Relaxed structures from a DFT study of Sc on Ti's site in TiO2 (I41/amd)

They can include metastable forms and reference structures, such as a clean host or a free molecule. Learned potentials proposed many of the starting structures, and made any amorphous part.

A periodic cell (O108ScTi53, net moment 1 μB), relaxed in HSE06:
162
Lattice="-3.7775 7.5551 9.5809 -7.5551 3.7775 -9.5809 -13.2214 -1.8888 4.7904" pbc="T T T"
O -15.138 2.833 -6.398
O -11.379 2.829 -6.365
O -7.556 2.834 -6.301
Ti -13.224 2.826 -5.971
Ti -9.442 2.84 -5.98
Ti -5.673 2.835 -5.975
O -13.242 4.722 -5.569
O -9.459 4.724 -5.572
O -16.986 2.838 -4.007
O -13.232 2.83 -4.002
O -9.452 2.834 -3.992
O -5.645 2.834 -3.986
O -9.419 6.605 -4.019
Ti -17.003 4.724 -3.599
Ti -13.234 4.721 -3.598
Ti -9.436 4.716 -3.592
O -15.118 4.733 -3.177
O -11.336 4.714 -3.191
O -7.549 4.72 -3.176
O -16.961 0.945 -1.574
O -13.206 0.928 -1.605
O -9.433 0.933 -1.615
O -5.657 0.939 -1.608
O -1.872 0.906 -1.609
O -20.776 4.712 -1.637
O -17.001 4.725 -1.616
O -13.228 4.689 -1.627
O -9.439 4.687 -1.628
O -5.666 4.726 -1.61
O -13.206 8.539 -1.617
O -9.462 8.534 -1.618
Ti -11.336 8.308 -1.25
Ti -11.339 0.914 -1.2
Ti -7.553 0.941 -1.195
Ti -3.781 0.938 -1.19
Ti -15.117 0.953 -1.18
Ti -11.336 4.634 -1.232
Ti -18.881 4.724 -1.196
Ti -15.111 4.729 -1.2
Ti -7.554 4.719 -1.199
O -11.334 6.525 -0.851
O -18.873 2.839 -0.771
O -15.097 2.841 -0.776
O -11.327 2.801 -0.791
O -7.545 2.829 -0.779
O -3.752 2.833 -0.783
O -18.889 6.611 -0.778
O -15.084 6.618 -0.785
O -7.581 6.612 -0.784
O -11.332 8.408 0.667
O -11.317 0.938 0.781
O -7.563 0.942 0.781
O -3.8 0.949 0.784
O -15.13 0.953 0.79
O -18.898 4.727 0.778
O -15.13 4.732 0.772
O -11.328 4.7 0.755
O -7.55 4.721 0.773
O -15.136 8.498 0.781
Ti -18.884 2.83 1.198
Ti -15.117 2.838 1.191
Ti -11.321 2.826 1.203
Ti -7.552 2.83 1.193
Ti -3.777 2.833 1.195
Ti -22.666 6.609 1.182
Ti -18.895 6.608 1.199
Ti -15.117 6.613 1.195
Ti -11.331 6.587 1.2
Ti -7.558 6.609 1.191
Ti -15.131 10.388 1.225
Sc -11.334 10.39 1.209
O -17.002 2.845 1.618
O -9.438 2.833 1.611
O -5.669 2.836 1.618
O -13.224 2.856 1.602
O -20.785 6.613 1.623
O -17.009 6.611 1.621
O -13.227 6.606 1.612
O -9.441 6.598 1.612
O -13.307 10.389 1.67
O -11.356 -0.985 3.175
O -7.559 2.831 3.174
O -3.779 2.832 3.176
O -15.114 2.878 3.168
O -11.328 2.872 3.159
O -18.898 6.607 3.178
O -15.116 6.624 3.173
O -11.331 6.63 3.152
O -7.555 6.615 3.173
Ti -13.225 -0.747 3.544
Ti -9.44 -0.951 3.603
Ti -17.001 2.839 3.593
Ti -9.443 2.84 3.592
Ti -5.674 2.824 3.592
Ti -1.897 2.823 3.59
Ti -13.23 2.932 3.562
Ti -20.775 6.621 3.599
Ti -17.006 6.616 3.595
Ti -9.437 6.617 3.594
Ti -5.667 6.61 3.585
Ti -13.231 6.651 3.586
O -13.221 1.038 3.942
O -9.477 0.946 4.008
O -17.005 4.727 4.014
O -9.441 4.729 4.011
O -5.677 4.722 4.007
O -13.216 4.763 4.006
O -20.783 8.497 4.024
O -17.023 8.491 4.021
O -13.234 8.504 4.016
O -9.427 8.498 4.022
O -13.221 -0.848 5.461
O -17.005 2.835 5.566
O -9.438 2.84 5.562
O -5.689 2.829 5.566
O -13.22 2.866 5.551
O -20.761 6.606 5.572
O -16.997 6.608 5.574
O -13.212 6.622 5.572
O -9.441 6.61 5.57
O -5.644 6.606 5.571
Ti -13.22 0.973 5.991
Ti -16.999 4.723 5.984
Ti -13.211 4.737 6.003
Ti -9.436 4.726 5.987
Ti -5.664 4.722 5.969
Ti -20.763 8.498 6.014
Ti -17 8.495 6.001
Ti -13.215 8.504 6.004
Ti -9.434 8.505 5.994
O -15.114 0.96 6.402
O -11.331 0.965 6.403
O -3.779 4.631 6.353
O -18.887 4.719 6.407
O -15.11 4.728 6.407
O -11.325 4.729 6.411
O -7.551 4.726 6.413
O -18.871 8.499 6.425
O -15.105 8.493 6.41
O -11.321 8.505 6.411
O -7.546 8.492 6.417
O -22.585 8.499 6.464
O -16.998 4.713 7.964
O -13.218 4.722 7.963
O -9.438 4.72 7.97
Ti -15.117 4.709 8.373
Ti -11.328 4.725 8.389
Ti -7.56 4.734 8.388
O -3.78 6.613 8.546
O -15.097 2.83 8.794
O -18.88 6.603 8.808
O -15.096 6.596 8.8
O -11.327 6.608 8.806
O -7.554 6.611 8.814
O -15.142 4.714 10.357
O -11.345 4.721 10.361
Ti -18.883 6.602 10.763
Ti -15.112 6.601 10.771
Ti -11.342 6.609 10.787
O -17.003 6.694 11.148
O -13.236 6.605 11.202
O -9.473 6.607 11.214

A periodic cell (O108ScTi53, charge +1), relaxed in HSE06:
162
Lattice="-3.7775 7.5551 9.5809 -7.5551 3.7775 -9.5809 -13.2214 -1.8888 4.7904" pbc="T T T"
O -15.116 2.835 -6.406
O -11.331 2.812 -6.401
O -7.555 2.833 -6.429
Ti -13.231 2.828 -5.988
Ti -9.449 2.829 -5.995
Ti -5.665 2.838 -5.99
O -13.231 4.723 -5.575
O -9.432 4.714 -5.58
O -16.994 2.844 -4.016
O -13.245 2.832 -4.014
O -9.427 2.818 -4.026
O -5.672 2.829 -4.019
O -9.476 6.597 -4.016
Ti -16.991 4.728 -3.594
Ti -13.22 4.724 -3.609
Ti -9.448 4.719 -3.608
O -11.334 4.63 -3.221
O -15.106 4.729 -3.167
O -7.565 4.712 -3.168
O -17.005 0.924 -1.609
O -13.228 0.914 -1.623
O -9.437 0.919 -1.628
O -5.667 0.955 -1.611
O -1.89 0.986 -1.618
O -20.772 4.72 -1.621
O -16.994 4.722 -1.613
O -5.678 4.719 -1.615
O -13.206 4.763 -1.614
O -9.462 4.76 -1.617
O -13.204 8.46 -1.6
O -9.47 8.454 -1.608
Ti -15.112 0.947 -1.198
Ti -11.342 0.858 -1.232
Ti -7.554 0.941 -1.189
Ti -3.772 0.954 -1.197
Ti -11.336 4.531 -1.248
Ti -18.884 4.719 -1.198
Ti -15.115 4.722 -1.196
Ti -7.556 4.72 -1.196
Ti -11.343 8.701 -1.242
O -11.336 6.614 -1.015
O -18.887 2.829 -0.782
O -15.09 2.84 -0.786
O -11.333 2.752 -0.844
O -7.58 2.836 -0.783
O -3.778 2.84 -0.78
O -18.885 6.607 -0.774
O -15.11 6.612 -0.756
O -7.564 6.609 -0.755
O -11.331 10.481 -0.842
O -11.331 4.64 0.68
O -11.332 8.59 0.685
O -11.329 0.923 0.754
O -7.551 0.945 0.776
O -3.783 0.947 0.774
O -15.127 0.957 0.775
O -18.906 4.714 0.777
O -15.136 4.722 0.782
O -7.541 4.719 0.784
O -15.131 8.504 0.786
Ti -18.894 2.827 1.198
Ti -15.116 2.836 1.198
Ti -11.33 2.806 1.198
Ti -7.557 2.836 1.198
Ti -3.777 2.834 1.194
Ti -22.671 6.598 1.18
Ti -18.906 6.604 1.185
Ti -15.147 6.609 1.195
Sc -11.335 6.614 1.198
Ti -7.528 6.608 1.197
Ti -15.112 10.391 1.198
Ti -11.33 10.426 1.201
O -17.009 2.829 1.621
O -13.226 2.828 1.609
O -9.44 2.82 1.612
O -5.666 2.83 1.619
O -20.798 6.604 1.623
O -17.038 6.607 1.634
O -13.225 10.409 1.609
O -13.311 6.611 1.71
O -9.362 6.61 1.716
O -11.327 -0.903 3.162
O -11.33 2.843 3.15
O -3.774 2.822 3.171
O -15.112 2.871 3.175
O -7.558 2.859 3.178
O -18.934 6.609 3.184
O -15.202 6.61 3.237
O -7.474 6.612 3.24
O -11.335 6.616 3.41
Ti -9.445 -0.935 3.594
Ti -13.224 -0.844 3.563
Ti -17.008 2.835 3.592
Ti -9.441 2.835 3.591
Ti -5.662 2.832 3.585
Ti -1.894 2.818 3.58
Ti -13.226 2.869 3.58
Ti -20.812 6.616 3.605
Ti -17.099 6.614 3.623
Ti -13.422 6.622 3.637
Ti -9.252 6.615 3.644
Ti -5.58 6.621 3.627
O -13.219 0.991 4.001
O -9.44 0.957 4.01
O -17.039 4.717 4.024
O -13.176 4.749 4.003
O -9.482 4.741 4.012
O -5.64 4.716 4.023
O -20.814 8.502 4.01
O -17.04 8.501 4.014
O -13.181 8.483 3.995
O -9.485 8.485 4.009
O -13.217 -0.905 5.551
O -16.999 2.829 5.572
O -9.433 2.844 5.564
O -5.64 2.827 5.571
O -13.214 2.856 5.562
O -20.771 6.616 5.576
O -17.024 6.61 5.58
O -13.299 6.614 5.607
O -9.351 6.612 5.616
O -5.67 6.619 5.585
Ti -13.213 0.964 6.001
Ti -16.992 4.713 5.982
Ti -13.208 4.728 6.005
Ti -9.44 4.726 6.003
Ti -5.663 4.708 5.973
Ti -20.778 8.505 5.987
Ti -17.008 8.507 5.988
Ti -13.207 8.497 6.002
Ti -9.445 8.499 6.005
O -15.109 0.954 6.405
O -11.325 0.964 6.408
O -18.866 4.719 6.432
O -15.103 4.705 6.408
O -7.54 4.705 6.421
O -11.319 4.755 6.411
O -3.78 4.8 6.369
O -22.664 8.526 6.403
O -18.9 8.517 6.41
O -15.118 8.504 6.391
O -11.326 8.474 6.405
O -7.553 8.524 6.41
O -16.967 4.708 7.979
O -13.204 4.706 7.965
O -9.435 4.711 7.975
Ti -15.081 4.694 8.383
Ti -11.317 4.728 8.396
Ti -7.55 4.727 8.39
O -15.093 2.817 8.802
O -18.857 6.617 8.809
O -15.096 6.58 8.787
O -11.321 6.608 8.805
O -7.533 6.61 8.796
O -15.092 4.716 10.359
O -11.342 4.721 10.361
Ti -18.895 6.621 10.778
Ti -15.1 6.604 10.784
Ti -11.332 6.611 10.782
O -16.998 6.636 11.186
O -13.216 6.611 11.195
O -9.446 6.617 11.202

A periodic cell (O108ScTi53, net moment 1 μB), relaxed in HSE06:
162
Lattice="-3.7775 7.5551 9.5809 -7.5551 3.7775 -9.5809 -13.2214 -1.8888 4.7904" pbc="T T T"
O -15.116 2.839 -6.413
O -11.333 2.808 -6.406
O -7.556 2.832 -6.423
Ti -13.228 2.836 -5.992
Ti -9.438 2.837 -5.999
Ti -5.679 2.838 -5.997
O -13.225 4.721 -5.58
O -9.439 4.713 -5.582
O -17 2.843 -4.019
O -13.234 2.837 -4.017
O -9.437 2.824 -4.025
O -5.67 2.829 -4.021
O -9.45 6.6 -4.02
Ti -16.996 4.729 -3.597
Ti -13.219 4.719 -3.597
Ti -9.449 4.712 -3.602
O -15.116 4.732 -3.177
O -11.334 4.701 -3.203
O -7.555 4.719 -3.178
O -17.007 0.918 -1.614
O -13.229 0.931 -1.622
O -9.437 0.937 -1.627
O -5.667 0.955 -1.616
O -1.89 0.965 -1.62
O -20.774 4.716 -1.624
O -17 4.724 -1.621
O -13.227 4.708 -1.628
O -9.443 4.706 -1.63
O -5.674 4.719 -1.62
O -13.223 8.515 -1.617
O -9.449 8.512 -1.624
Ti -15.118 0.945 -1.199
Ti -7.555 0.945 -1.193
Ti -11.341 0.952 -1.219
Ti -3.769 0.953 -1.201
Ti -18.891 4.718 -1.207
Ti -15.113 4.716 -1.203
Ti -11.335 4.729 -1.214
Ti -7.562 4.716 -1.202
Ti -11.34 8.498 -1.209
O -11.334 6.612 -0.887
O -18.886 2.828 -0.788
O -15.114 2.835 -0.783
O -11.333 2.795 -0.825
O -7.559 2.833 -0.781
O -3.776 2.838 -0.782
O -18.888 6.607 -0.781
O -15.101 6.61 -0.762
O -7.574 6.609 -0.761
O -11.329 10.435 -0.825
O -11.333 4.642 0.719
O -11.334 8.586 0.722
O -11.332 0.928 0.756
O -7.553 0.944 0.775
O -3.781 0.947 0.774
O -15.122 0.953 0.778
O -18.896 4.715 0.771
O -15.132 4.721 0.779
O -7.543 4.719 0.78
O -15.126 8.504 0.78
Ti -18.892 2.826 1.196
Ti -15.112 2.837 1.2
Ti -11.331 2.82 1.168
Ti -7.554 2.836 1.201
Ti -3.775 2.83 1.199
Ti -22.671 6.605 1.178
Ti -18.903 6.601 1.179
Ti -15.139 6.609 1.191
Sc -11.335 6.612 1.183
Ti -7.532 6.61 1.192
Ti -15.111 10.389 1.197
Ti -11.333 10.41 1.167
O -17.006 2.827 1.62
O -13.227 2.82 1.609
O -9.44 2.818 1.611
O -5.666 2.829 1.618
O -20.788 6.601 1.61
O -17.032 6.61 1.631
O -13.226 10.411 1.608
O -13.319 6.61 1.721
O -9.353 6.61 1.725
O -11.325 -0.92 3.161
O -11.331 2.84 3.158
O -3.773 2.823 3.17
O -15.113 2.867 3.174
O -7.557 2.859 3.175
O -18.929 6.606 3.176
O -15.205 6.611 3.24
O -7.47 6.612 3.242
O -11.335 6.613 3.427
Ti -13.214 -0.941 3.573
Ti -9.45 -0.938 3.587
Ti -17.006 2.832 3.59
Ti -13.215 2.829 3.579
Ti -9.454 2.832 3.583
Ti -5.664 2.832 3.591
Ti -1.885 2.832 3.587
Ti -20.817 6.62 3.596
Ti -17.098 6.619 3.62
Ti -13.42 6.614 3.638
Ti -9.252 6.614 3.642
Ti -5.579 6.614 3.624
O -13.221 0.972 3.999
O -9.441 0.955 4.004
O -17.039 4.718 4.023
O -13.181 4.745 4.007
O -9.479 4.741 4.01
O -5.632 4.718 4.019
O -20.79 8.505 4.009
O -17.045 8.503 4.014
O -13.183 8.483 4.001
O -9.484 8.484 4.008
O -13.219 -0.915 5.549
O -16.999 2.828 5.571
O -13.216 2.848 5.56
O -9.447 2.841 5.559
O -5.665 2.827 5.568
O -20.772 6.617 5.57
O -17.022 6.614 5.58
O -13.305 6.615 5.615
O -9.353 6.612 5.619
O -5.659 6.614 5.582
Ti -13.221 0.955 5.976
Ti -16.992 4.711 5.979
Ti -13.212 4.724 5.992
Ti -9.442 4.723 6
Ti -5.66 4.714 5.984
Ti -20.78 8.506 5.987
Ti -17.004 8.507 5.991
Ti -13.213 8.495 6
Ti -9.445 8.497 6.003
O -15.108 0.952 6.401
O -11.332 0.957 6.402
O -18.867 4.718 6.427
O -15.105 4.706 6.401
O -7.55 4.698 6.41
O -3.779 4.73 6.384
O -11.325 4.754 6.406
O -22.665 8.526 6.401
O -18.899 8.52 6.41
O -15.119 8.519 6.392
O -11.328 8.477 6.402
O -7.551 8.522 6.407
O -16.967 4.716 7.973
O -13.207 4.708 7.963
O -9.441 4.709 7.969
Ti -15.08 4.728 8.382
Ti -11.32 4.729 8.39
Ti -7.545 4.73 8.382
O -15.099 2.823 8.797
O -18.855 6.617 8.809
O -15.094 6.595 8.787
O -11.324 6.61 8.799
O -7.554 6.613 8.796
O -15.104 4.718 10.353
O -11.339 4.722 10.356
Ti -18.887 6.623 10.78
Ti -15.106 6.611 10.762
Ti -11.334 6.611 10.779
O -16.996 6.622 11.184
O -13.219 6.609 11.188
O -9.446 6.617 11.197

A periodic cell (O108ScTi53, charge -1), relaxed in HSE06:
162
Lattice="-3.7775 7.5551 9.5809 -7.5551 3.7775 -9.5809 -13.2214 -1.8888 4.7904" pbc="T T T"
O -15.134 2.829 -6.407
O -11.383 2.83 -6.362
O -7.555 2.833 -6.28
Ti -13.224 2.83 -5.974
Ti -9.437 2.83 -5.975
Ti -5.682 2.834 -5.974
O -13.247 4.724 -5.568
O -9.46 4.724 -5.566
O -16.988 2.838 -4.013
O -13.23 2.833 -4.001
O -9.459 2.835 -3.983
O -5.645 2.834 -3.981
O -9.428 6.61 -4.019
Ti -17.004 4.724 -3.6
Ti -13.23 4.72 -3.596
Ti -9.442 4.714 -3.595
O -15.117 4.735 -3.178
O -11.337 4.731 -3.189
O -7.55 4.723 -3.179
O -16.955 0.945 -1.573
O -13.206 0.937 -1.613
O -9.436 0.936 -1.616
O -5.661 0.937 -1.613
O -1.891 0.96 -1.627
O -20.776 4.71 -1.631
O -17.002 4.719 -1.621
O -13.23 4.706 -1.626
O -9.438 4.706 -1.625
O -5.664 4.727 -1.614
O -13.227 8.483 -1.632
O -9.441 8.48 -1.632
Ti -15.119 0.947 -1.183
Ti -11.337 0.949 -1.201
Ti -7.556 0.942 -1.202
Ti -3.775 0.94 -1.198
Ti -18.894 4.724 -1.202
Ti -15.115 4.727 -1.201
Ti -11.336 4.73 -1.22
Ti -7.556 4.724 -1.203
Ti -11.334 8.515 -1.219
O -11.333 10.388 -0.913
O -18.872 2.838 -0.77
O -15.095 2.841 -0.776
O -11.326 2.818 -0.79
O -7.547 2.831 -0.784
O -3.772 2.835 -0.783
O -18.888 6.61 -0.783
O -15.108 6.613 -0.782
O -11.334 6.567 -0.829
O -7.559 6.609 -0.782
O -11.334 8.415 0.701
O -15.119 0.948 0.787
O -11.328 0.94 0.775
O -7.559 0.943 0.776
O -3.793 0.948 0.779
O -18.895 4.728 0.776
O -15.123 4.729 0.775
O -11.331 4.706 0.76
O -7.552 4.72 0.773
O -15.13 8.498 0.778
Ti -18.883 2.83 1.197
Ti -15.109 2.841 1.193
Ti -11.326 2.833 1.18
Ti -7.553 2.831 1.19
Ti -3.776 2.831 1.194
Ti -22.667 6.602 1.188
Ti -18.892 6.608 1.196
Ti -15.112 6.615 1.198
Ti -11.332 6.601 1.167
Ti -7.554 6.61 1.194
Ti -15.126 10.388 1.222
Sc -11.335 10.39 1.194
O -16.999 2.845 1.616
O -13.221 2.842 1.599
O -9.44 2.831 1.605
O -5.668 2.836 1.613
O -20.774 6.621 1.613
O -17.004 6.61 1.619
O -13.226 6.6 1.611
O -9.44 6.598 1.61
O -13.31 10.388 1.686
O -11.333 -0.93 3.158
O -7.558 2.835 3.166
O -3.78 2.827 3.171
O -15.113 2.858 3.166
O -11.325 2.856 3.158
O -18.893 6.608 3.174
O -15.114 6.621 3.172
O -11.33 6.627 3.159
O -7.554 6.614 3.17
Ti -13.219 -0.951 3.572
Ti -9.446 -0.948 3.593
Ti -16.998 2.838 3.59
Ti -13.219 2.835 3.572
Ti -9.449 2.837 3.585
Ti -5.671 2.832 3.588
Ti -1.885 2.831 3.586
Ti -20.78 6.617 3.592
Ti -17.003 6.615 3.593
Ti -13.218 6.612 3.585
Ti -9.45 6.614 3.586
Ti -5.668 6.611 3.591
O -9.454 0.948 4.007
O -13.219 0.994 3.96
O -17.001 4.725 4.012
O -13.217 4.746 4.004
O -9.441 4.727 4.005
O -5.671 4.72 4.002
O -20.793 8.497 4.019
O -17.022 8.492 4.02
O -13.236 8.5 4.021
O -9.424 8.497 4.02
O -13.221 -0.856 5.492
O -13.221 2.855 5.55
O -17.002 2.835 5.566
O -9.444 2.838 5.559
O -5.679 2.833 5.563
O -20.764 6.607 5.569
O -16.997 6.607 5.574
O -13.213 6.615 5.571
O -9.454 6.608 5.566
O -5.668 6.606 5.567
Ti -13.221 0.959 5.956
Ti -16.996 4.72 5.988
Ti -13.218 4.728 5.978
Ti -9.441 4.726 5.983
Ti -5.664 4.717 5.981
Ti -20.766 8.498 6.011
Ti -16.999 8.493 5.999
Ti -13.22 8.499 5.992
Ti -9.435 8.501 5.991
O -15.114 0.96 6.399
O -11.332 0.964 6.401
O -18.886 4.719 6.406
O -15.109 4.726 6.403
O -11.332 4.723 6.405
O -7.561 4.729 6.402
O -3.779 4.7 6.369
O -18.872 8.498 6.419
O -15.106 8.494 6.404
O -11.327 8.505 6.406
O -7.555 8.483 6.407
O -22.581 8.5 6.477
O -16.997 4.713 7.962
O -13.219 4.719 7.961
O -9.443 4.722 7.962
Ti -15.108 4.723 8.38
Ti -11.335 4.724 8.38
Ti -7.557 4.728 8.381
O -15.103 2.828 8.791
O -18.872 6.604 8.804
O -15.101 6.602 8.795
O -11.33 6.608 8.798
O -7.544 6.61 8.81
O -15.116 4.716 10.353
O -11.334 4.721 10.354
Ti -18.88 6.609 10.774
Ti -15.11 6.609 10.768
Ti -11.339 6.607 10.781
O -17.001 6.626 11.161
O -13.226 6.602 11.188
O -9.466 6.611 11.209
